We ran DFT (r2SCAN) on a Zn atom (bonded to 4 O; 3.50 Å from the defect) at an O vacancy holding one H (charge +1; as H on metal; the missing O was bonded to 3 Ga; nearest metals Ga at 1.7 Å, Ga at 2.0 Å, Ga at 2.7 Å, Zn at 3.2 Å and Zn at 3.2 Å) in amorphous Ga-Zn oxide (Ga:Zn = 1:1) (remark: not checked against measurements; a learned potential made the glass; without the cell's charged background, about 0.2 eV higher per unit of positive charge; with the core hole its sign may differ) and found that its initial-state Zn 1s core-level binding energy shift relative to the Zn average in the defect-free film is -0.05 eV and its initial-state ΔBE(Zn 1s) vs. the same atom without the defect is 0.00 eV.
When a Zn atom (bonded to 4 O; 2.35 Å from the defect) at an O vacancy holding one H (charge -1; as H on metal; the missing O was bonded to 4 Zn; nearest metals Zn at 1.6 Å, Zn at 1.8 Å, Zn at 1.9 Å, Zn at 2.1 Å and Zn at 2.9 Å) in amorphous Ga-Zn oxide (Ga:Zn = 1:2) is calculated with DFT (r2SCAN) (remark: not checked against measurements; a learned potential made the glass; it may ionize in a larger cell; metals trap two of the electrons, and in HSE06 such forms are almost never as stable as charge +1; without the cell's charged background, about 0.2 eV higher per unit of positive charge; with the core hole its sign may differ), the initial-state Zn 1s core-level binding energy shift relative to the Zn average in the defect-free film is -0.12 eV and the initial-state ΔBE(Zn 1s) vs. the same atom without the defect is -0.12 eV.
When a Zn atom (bonded to 5 O; 2.96 Å from the defect) at interstitial H (charge +1; as a hydroxyl; nearest metals Zn at 2.3 Å, In at 2.5 Å, In at 2.6 Å, Ga at 2.8 Å and Zn at 3.0 Å) in InGaZnO4 in the amorphous phase is calculated with DFT (r2SCAN) (remark: not checked against measurements; a learned potential made the glass; without the cell's charged background, about 0.2 eV higher per unit of positive charge; with the core hole its sign may differ), the initial-state Zn 1s core-level binding energy shift relative to the Zn average in the defect-free film is 0.06 eV and the initial-state ΔBE(Zn 1s) vs. the same atom without the defect is 0.12 eV.
When a Zn atom (bonded to 4 O; 3.40 Å from the defect) at interstitial H (charge -1; as H on metal; nearest metals Zn at 1.7 Å, In at 1.8 Å, Zn at 2.7 Å, Zn at 2.8 Å and Zn at 2.8 Å) in amorphous InZnO_x (In/Zn = 1/1) is calculated with DFT (r2SCAN) (remark: not checked against measurements; a learned potential made the glass; usually not the lowest form at this charge; without the cell's charged background, about 0.2 eV higher per unit of positive charge; with the core hole its sign may differ), the initial-state Zn 1s core-level binding energy shift relative to the Zn average in the defect-free film is -0.03 eV and the initial-state ΔBE(Zn 1s) vs. the same atom without the defect is -0.26 eV.
When a Zn atom (bonded to 4 O; 3.62 Å from the defect) at an O vacancy (charge 0; the missing O was bonded to 1 Ga and 2 Zn; nearest metals Ga at 1.6 Å, Zn at 1.6 Å, Zn at 1.7 Å, Zn at 3.2 Å and Ga at 3.3 Å) in amorphous GaZnO_x (Ga/Zn = 1/5) is calculated with DFT (r2SCAN) (remark: not checked against measurements; a learned potential made the glass; with the core hole its sign may differ), the initial-state Zn 1s core-level binding energy shift relative to the Zn average in the defect-free film is -0.41 eV and the initial-state ΔBE(Zn 1s) vs. the same atom without the defect is -0.07 eV.
When a Zn atom (bonded to 4 O; 2.12 Å from the defect) at an O vacancy holding two H (charge 0; as two H on metals; the missing O was bonded to 4 Zn; nearest metals Zn at 1.9 Å, Zn at 2.0 Å, Zn at 2.1 Å, Zn at 2.1 Å and Zn at 3.7 Å) in amorphous multicomponent oxide with In, Ga and Zn cations in a mole ratio of 1:1:4 is calculated with DFT (r2SCAN) (remark: not checked against measurements; a learned potential made the glass; includes a lasting rearrangement of the glass; with the core hole its sign may differ), the initial-state Zn 1s core-level binding energy shift relative to the Zn average in the defect-free film is -0.06 eV and the initial-state ΔBE(Zn 1s) vs. the same atom without the defect is 0.22 eV.
When a Zn atom (bonded to 4 O; 2.91 Å from the defect) at an O vacancy (charge 0; the missing O was bonded to 1 In, 1 Ga and 2 Zn; nearest metals Zn at 1.8 Å, Ga at 2.1 Å, In at 2.5 Å, Zn at 2.6 Å and Zn at 2.9 Å) in amorphous multicomponent oxide with In, Ga and Zn cations in a mole ratio of 1:1:2 is calculated with DFT (r2SCAN) (remark: not checked against measurements; a learned potential made the glass; with the core hole its sign may differ), the initial-state Zn 1s core-level binding energy shift relative to the Zn average in the defect-free film is -0.21 eV and the initial-state ΔBE(Zn 1s) vs. the same atom without the defect is -0.06 eV.
We ran DFT (r2SCAN) on a Zn atom (bonded to 4 O; 3.55 Å from the defect) at interstitial H (charge +1; as a hydroxyl; nearest metals In at 2.6 Å, In at 2.6 Å, Zn at 2.7 Å, Zn at 2.8 Å and Zn at 3.0 Å) in amorphous InZnO_x (In/Zn = 2/1) (remark: not checked against measurements; a learned potential made the glass; includes a lasting rearrangement of the glass; without the cell's charged background, about 0.2 eV higher per unit of positive charge; with the core hole its sign may differ) and found that its initial-state Zn 1s core-level binding energy shift relative to the Zn average in the defect-free film is 0.18 eV and its initial-state ΔBE(Zn 1s) vs. the same atom without the defect is -0.16 eV.
We ran DFT (r2SCAN) on a Zn atom (bonded to 4 O; 2.28 Å from the defect) at interstitial H (charge -1; as a hydroxyl; nearest metals Zn at 2.3 Å, Zn at 2.4 Å, Zn at 2.5 Å, Zn at 2.7 Å and Zn at 2.9 Å) in amorphous InZnO_x (In/Zn = 1/3) (remark: not checked against measurements; a learned potential made the glass; it may ionize in a larger cell; metals trap two of the electrons, and in HSE06 such forms are almost never as stable as charge +1; includes a lasting rearrangement of the glass; without the cell's charged background, about 0.2 eV higher per unit of positive charge; with the core hole its sign may differ) and found that its initial-state Zn 1s core-level binding energy shift relative to the Zn average in the defect-free film is -0.23 eV and its initial-state ΔBE(Zn 1s) vs. the same atom without the defect is 0.04 eV.
When a Zn atom (neighbours O at 1.96, 1.99 and 2.08 Å; H at 1.61 Å; nearest metal Zn at 2.89 Å; 1.61 Å from the defect) at an O vacancy holding one H (charge -1; as H on metal; the missing O was bonded to 1 In and 2 Zn; nearest metals Zn at 1.9 Å, Zn at 2.2 Å, In at 2.4 Å, In at 2.8 Å and Zn at 3.1 Å) in amorphous multicomponent oxide with In, Ga and Zn cations in a mole ratio of 2:1:3 is calculated with DFT (r2SCAN) (remark: not checked against measurements; a learned potential made the glass; it may ionize in a larger cell; metals trap two of the electrons, and in HSE06 such forms are almost never as stable as charge +1; without the cell's charged background, about 0.2 eV higher per unit of positive charge; with the core hole its sign may differ), the initial-state Zn 1s core-level binding energy shift relative to the Zn average in the defect-free film is 0.61 eV and the initial-state ΔBE(Zn 1s) vs. the same atom without the defect is -0.64 eV.
We ran DFT (r2SCAN) on a Zn atom (bonded to 4 O; 3.39 Å from the defect) at an O vacancy holding one H (charge -1; as H on metal; the missing O was bonded to 2 In and 1 Ga; nearest metals In at 1.4 Å, In at 1.8 Å, Ga at 2.3 Å, Zn at 3.4 Å and Zn at 3.4 Å) in amorphous multicomponent oxide with In, Ga and Zn cations in a mole ratio of 1:3:2 (remark: not checked against measurements; a learned potential made the glass; metals trap two of the electrons, and in HSE06 such forms are almost never as stable as charge +1; without the cell's charged background, about 0.2 eV higher per unit of positive charge; with the core hole its sign may differ) and found that its initial-state Zn 1s core-level binding energy shift relative to the Zn average in the defect-free film is -0.17 eV and its initial-state ΔBE(Zn 1s) vs. the same atom without the defect is -0.14 eV.
When a Zn atom (bonded to 4 O; 3.87 Å from the defect) at interstitial H (charge +1; as a hydroxyl; nearest metals Ga at 2.3 Å, Ga at 2.5 Å, Ga at 2.6 Å, In at 2.7 Å and In at 3.5 Å) in amorphous In-Ga-Zn oxide (In:Ga:Zn = 2:2:1) is calculated with DFT (r2SCAN) (remark: not checked against measurements; a learned potential made the glass; includes a lasting rearrangement of the glass; without the cell's charged background, about 0.2 eV higher per unit of positive charge; with the core hole its sign may differ), the initial-state Zn 1s core-level binding energy shift relative to the Zn average in the defect-free film is 0.35 eV and the initial-state ΔBE(Zn 1s) vs. the same atom without the defect is -0.01 eV.
We ran DFT (r2SCAN) on a Zn atom (bonded to 5 O; 2.27 Å from the defect) at an O vacancy holding two H (charge 0; as two H on metals; the missing O was bonded to 3 In and 1 Zn; nearest metals In at 2.1 Å, In at 2.2 Å, Zn at 2.3 Å, In at 3.1 Å and In at 3.2 Å) in amorphous multicomponent oxide with In, Ga and Zn cations in a mole ratio of 10:1:1 (remark: not checked against measurements; a learned potential made the glass; with the core hole its sign may differ) and found that its initial-state Zn 1s core-level binding energy shift relative to the Zn average in the defect-free film is 0.14 eV and its initial-state ΔBE(Zn 1s) vs. the same atom without the defect is 0.18 eV.
When a Zn atom (bonded to 6 O; 3.48 Å from the defect) at an O vacancy (charge 0; the missing O was bonded to 2 In, 1 Ga and 1 Zn; nearest metals Zn at 1.8 Å, In at 1.8 Å, Ga at 2.3 Å, In at 2.6 Å and Zn at 3.3 Å) in amorphous multicomponent oxide with In, Ga and Zn cations in a mole ratio of 1:3:6 is calculated with DFT (r2SCAN) (remark: not checked against measurements; a learned potential made the glass; it may ionize in a larger cell; with the core hole its sign may differ), the initial-state Zn 1s core-level binding energy shift relative to the Zn average in the defect-free film is -0.06 eV and the initial-state ΔBE(Zn 1s) vs. the same atom without the defect is 0.16 eV.
We ran DFT (r2SCAN) on a Zn atom (bonded to 4 O; 3.89 Å from the defect) at interstitial H (charge -1; as H on metal; nearest metals In at 1.8 Å, In at 2.0 Å, Ga at 2.8 Å, Zn at 3.3 Å and Zn at 3.4 Å) in amorphous multicomponent oxide with In, Ga and Zn cations in a mole ratio of 4:2:3 (remark: not checked against measurements; a learned potential made the glass; usually not the lowest form at this charge; includes a lasting rearrangement of the glass; without the cell's charged background, about 0.2 eV higher per unit of positive charge; with the core hole its sign may differ) and found that its initial-state Zn 1s core-level binding energy shift relative to the Zn average in the defect-free film is -0.02 eV and its initial-state ΔBE(Zn 1s) vs. the same atom without the defect is -0.20 eV.
We ran DFT (r2SCAN) on a Zn atom (bonded to 4 O; 2.52 Å from the defect) at interstitial H (charge -1; as a hydroxyl; nearest metals Zn at 2.4 Å, Zn at 2.5 Å, In at 2.6 Å, Zn at 2.7 Å and In at 2.9 Å) in amorphous InZnO_x (In/Zn = 1/5) (remark: not checked against measurements; a learned potential made the glass; it may ionize in a larger cell; metals trap two of the electrons, and in HSE06 such forms are almost never as stable as charge +1; without the cell's charged background, about 0.2 eV higher per unit of positive charge; with the core hole its sign may differ) and found that its initial-state Zn 1s core-level binding energy shift relative to the Zn average in the defect-free film is -0.44 eV and its initial-state ΔBE(Zn 1s) vs. the same atom without the defect is -0.13 eV.
We ran DFT (r2SCAN) on a Zn atom (bonded to 4 O; 2.53 Å from the defect) at interstitial H (charge -1; as a hydroxyl; nearest metals Zn at 2.4 Å, Zn at 2.5 Å, Zn at 2.6 Å, Zn at 2.8 Å and Ga at 2.8 Å) in amorphous GaZnO_x (Ga/Zn = 2/1) (remark: not checked against measurements; a learned potential made the glass; metals trap two of the electrons, and in HSE06 such forms are almost never as stable as charge +1; includes a lasting rearrangement of the glass; without the cell's charged background, about 0.2 eV higher per unit of positive charge; with the core hole its sign may differ) and found that its initial-state Zn 1s core-level binding energy shift relative to the Zn average in the defect-free film is 0.21 eV and its initial-state ΔBE(Zn 1s) vs. the same atom without the defect is 0.64 eV.
When a Zn atom (bonded to 4 O; to 5 O without the defect; 2.10 Å from the defect) at an O vacancy (charge +2; the missing O was bonded to 1 In, 1 Ga and 1 Zn; nearest metals Ga at 2.1 Å, Zn at 2.1 Å, In at 2.3 Å, In at 3.7 Å and In at 3.8 Å) in amorphous multicomponent oxide with In, Ga and Zn cations in a mole ratio of 2:1:1 is calculated with DFT (r2SCAN) (remark: not checked against measurements; a learned potential made the glass; without the cell's charged background, about 0.2 eV higher per unit of positive charge; with the core hole its sign may differ), the initial-state Zn 1s core-level binding energy shift relative to the Zn average in the defect-free film is 0.73 eV and the initial-state ΔBE(Zn 1s) vs. the same atom without the defect is 1.01 eV.
We ran DFT (r2SCAN) on a Zn atom (bonded to 4 O; 3.92 Å from the defect) at an O vacancy holding two H (charge +2; as one H on metal and a hydroxyl; the missing O was bonded to 1 In, 1 Ga and 1 Zn; nearest metals Zn at 1.7 Å, Ga at 2.0 Å, In at 2.8 Å, Zn at 3.3 Å and Zn at 3.3 Å) in amorphous multicomponent oxide with In, Ga and Zn cations in a mole ratio of 5:1:6 (remark: not checked against measurements; a learned potential made the glass; without the cell's charged background, about 0.2 eV higher per unit of positive charge; with the core hole its sign may differ) and found that its initial-state Zn 1s core-level binding energy shift relative to the Zn average in the defect-free film is 0.44 eV and its initial-state ΔBE(Zn 1s) vs. the same atom without the defect is 0.04 eV.